Crystal; Space group; Case; Theory; Result
InGaAlAs3; Cc; -; LDA; volume 24 Å³ per atom
Ga5P2As2Sb; I-4m2; -; PBEsol; calculated smallest direct gap 0.474 eV
CdSc2Ag intermetallic; P4/mmm; cell parameters taken from CdY2Ag; HSE06; lowest optical phonon at the zone centre (negative if imaginary) 51.61 cm⁻¹
potassium lutetium telluride (KLuTe2); R-3m; -; r2SCAN; hole mass (harmonic mean over directions) 0.333 m_e